DFT results

Q: What does GFN1-xTB (tight binding) give for GaInN₂ (space group P4̄m2) (pressurized to 10 GPa)?
A: The V/N is 13.5 Å^3/atom.